Calculated properties

a lone Sb ad-atom on Ru(0001) was studied in transition-state theory on PBEsol with r²SCAN+rVV10's prefactor (remark: the same calculation in r2SCAN+rVV10 missed its lab check on barriers; only a scale, as the barrier is under 3 kT), where its adatom hop rate per path along the easy diffusion direction at 400 °C equals 1.2e+11 s⁻¹.
a lone Cu atom adsorbed on Ta(110) with both in-plane lattice constants expanded by 1.5% was studied in transition-state theory on PBEsol with r²SCAN+rVV10's prefactor (remark: not checked against measurements), where its adatom hop rate per path along the easy diffusion direction at 25 °C equals 1.3e+06 s⁻¹, its adatom hop rate per path along the easy diffusion direction at 100 °C equals 2e+07 s⁻¹, its adatom hop rate per path along the easy diffusion direction at 250 °C equals 4.6e+08 s⁻¹ and its adatom hop rate per path along the easy diffusion direction at 400 °C equals 2.6e+09 s⁻¹.
Within transition-state theory on RPBE with r²SCAN+rVV10's prefactor, a single ruthenium adatom on W(110) whose surface layer is a quarter Pb (remark: not checked against measurements; the adatom is metastable, as it's lower once it enters or rearranges the surface; the added element's arrangement is assumed) is found to have an adatom hop rate per path along the easy diffusion direction at 25 °C of 1.9e-12 s⁻¹, an adatom hop rate per path along the easy diffusion direction at 100 °C of 1.2e-07 s⁻¹, an adatom hop rate per path along the easy diffusion direction at 250 °C of 0.036 s⁻¹ and an adatom hop rate per path along the easy diffusion direction at 400 °C of 39 s⁻¹.
a single Ni adatom on a pseudomorphic Ni overlayer one atomic layer thick on Co(0001) was studied in transition-state theory on r²SCAN+rVV10 with RPBE's prefactor (remark: not checked against measurements; the added element's arrangement is assumed; only a scale, as the barrier is under 3 kT), where its adatom hop rate per path along the easy diffusion direction at 25 °C equals 1.2e+11 s⁻¹, its adatom hop rate per path along the easy diffusion direction at 100 °C equals 2.2e+11 s⁻¹, its adatom hop rate per path along the easy diffusion direction at 250 °C equals 4.2e+11 s⁻¹ and its adatom hop rate per path along the easy diffusion direction at 400 °C equals 6.1e+11 s⁻¹.
a lone ruthenium adatom on a pseudomorphic Ir monolayer film on Rh(111) was studied in transition-state theory on PBEsol (remark: not checked against measurements; functionals disagree on its spin; the added element's arrangement is assumed), where its adatom hop rate per path along the easy diffusion direction at 25 °C equals 1.2e+07 s⁻¹, its adatom hop rate per path along the easy diffusion direction at 100 °C equals 1.5e+08 s⁻¹, its adatom hop rate per path along the easy diffusion direction at 250 °C equals 2.7e+09 s⁻¹ and its adatom hop rate per path along the easy diffusion direction at 400 °C equals 1.3e+10 s⁻¹.
a single tungsten adatom on the (110) surface of molybdenum whose outermost layer is 25 at.% tungsten was studied in transition-state theory on PBEsol with r²SCAN+rVV10's prefactor (remark: not checked against measurements; the added element's arrangement is assumed), where its adatom hop rate per path along the easy diffusion direction at 25 °C equals 0.055 s⁻¹, its adatom hop rate per path along the easy diffusion direction at 100 °C equals 27 s⁻¹, its adatom hop rate per path along the easy diffusion direction at 250 °C equals 33000 s⁻¹ and its adatom hop rate per path along the easy diffusion direction at 400 °C equals 1.6e+06 s⁻¹.
a single Ag adatom on Si(100)-(2×1), with one Cl on each dimer atom was studied in transition-state theory on rev-vdW-DF2 with r²SCAN+rVV10's prefactor (remark: the same calculation in r2SCAN+rVV10 missed its lab check on barriers), where its adatom hop rate per path along the easy diffusion direction at 25 °C equals 2.1e+09 s⁻¹, its adatom hop rate per path along the easy diffusion direction at 100 °C equals 7.1e+09 s⁻¹ and its adatom hop rate per path along the easy diffusion direction at 250 °C equals 2.9e+10 s⁻¹.
Within transition-state theory on RPBE with r²SCAN+rVV10's prefactor, a lone Au ad-atom on Pt(111) (remark: the same calculation in r2SCAN+rVV10 missed its lab check on barriers) is found to have an adatom hop rate per path along the easy diffusion direction at 25 °C of 1.9e+09 s⁻¹, an adatom hop rate per path along the easy diffusion direction at 100 °C of 7.3e+09 s⁻¹ and an adatom hop rate per path along the easy diffusion direction at 250 °C of 3.4e+10 s⁻¹.
a lone Cu adatom on an Ir-doped Cu(111) surface (1/4 of top-layer sites substituted) was studied in transition-state theory on PBEsol with r²SCAN+rVV10's prefactor (remark: not checked against measurements; the added element's arrangement is assumed), where its adatom hop rate per path along the easy diffusion direction at 25 °C equals 2.9e+07 s⁻¹, its adatom hop rate per path along the easy diffusion direction at 100 °C equals 2.9e+08 s⁻¹, its adatom hop rate per path along the easy diffusion direction at 250 °C equals 3.9e+09 s⁻¹ and its adatom hop rate per path along the easy diffusion direction at 400 °C equals 1.7e+10 s⁻¹.
Within transition-state theory on RPBE with PBEsol's prefactor, a lone Au ad-atom on Ti(0001) (remark: the same calculation in r2SCAN+rVV10 missed its lab check on barriers; only a scale, as the barrier is under 3 kT) is found to have an adatom hop rate per path along the easy diffusion direction at 250 °C of 1.8e+11 s⁻¹ and an adatom hop rate per path along the easy diffusion direction at 400 °C of 2.9e+11 s⁻¹.
Within transition-state theory on RPBE with r²SCAN+rVV10's prefactor, a single Pd adatom on uncoated TiN(100) (remark: the same calculation in r2SCAN+rVV10 missed its lab check on barriers; the program warned about an electronic state) is found to have an adatom hop rate per path along the easy diffusion direction at 25 °C of 7.4e+08 s⁻¹, an adatom hop rate per path along the easy diffusion direction at 100 °C of 2.8e+09 s⁻¹ and an adatom hop rate per path along the easy diffusion direction at 250 °C of 1.3e+10 s⁻¹.
a lone Mo ad-atom on Al(111) was studied in transition-state theory on RPBE with r²SCAN+rVV10's prefactor (remark: the same calculation in r2SCAN+rVV10 missed its lab check on barriers; a lower route may have been missed; a lower site may have been missed; functionals disagree on its spin), where its adatom hop rate per path along the easy diffusion direction at 25 °C equals 5.7e+08 s⁻¹, its adatom hop rate per path along the easy diffusion direction at 100 °C equals 3.3e+09 s⁻¹, its adatom hop rate per path along the easy diffusion direction at 250 °C equals 2.4e+10 s⁻¹ and its adatom hop rate per path along the easy diffusion direction at 400 °C equals 7.2e+10 s⁻¹.